Calculated properties

* amorphous InGaZnO4 of low density (4.75 g/cm³), In atom (neighbours O at 2.01, 2.05, 2.10, 2.14 and 2.49 Å; nearest metal Zn at 2.91 Å; 2.79 Å from the defect) at interstitial H (charge 0; as H on metal; nearest metals In at 2.3 Å, In at 2.5 Å, In at 2.6 Å, Ga at 2.7 Å and In at 2.8 Å): LAK on r²SCAN geometries (remark: a learned potential made the glass; the structure isn't a minimum in HSE06; the isotropic part lacks core polarization; this form is never the stable one in HSE06) isotropic ¹¹⁵In HFCC -59.9 MHz, ¹¹⁵In HFCC (smallest-magnitude principal component) -58.2 MHz, principal value of A(¹¹⁵In) with the second-largest magnitude -59.9 MHz, A_max(¹¹⁵In) (hyperfine principal value of largest magnitude) -61.5 MHz